First-principles data

Formula  Space group  Case  Theory  Remark  Result
amorphous In-Zn oxide (In:Zn = 2:1)  -  O atom (bonded to 4 In; 2.75 Å from the defect) at an O vacancy holding one H (charge +1; as H on metal; the missing O was bonded to 4 In; nearest metals In at 1.9 Å, In at 2.1 Å, In at 2.4 Å, In at 2.6 Å and In at 3.3 Å)  r2SCAN  not checked against measurements; a learned potential made the glass; without the cell's charged background, about 0.2 eV higher per unit of positive charge; with the core hole its sign may differ  O 1s binding energy shift in the initial-state approximation, relative to the O mean in the pristine film 0.41 eV; O 1s binding energy shift without final-state effects, relative to the same atom in the absence of the defect 0.15 eV
diamond cubic Si  Fd-3m  Au on Si's site next to In on Si's site, in its lowest form at each charge  DD-r2SCAN  the spin is unsure  minimum principal component of the elastic dipole tensor for q = 0 (positive = expansive) 1.6 eV; intermediate eigenvalue of the elastic dipole tensor in charge state 0 (positive for lattice expansion) 12.4 eV; maximum eigenvalue of the elastic dipole tensor P_ij for q = 0 (positive = expansive) 12.4 eV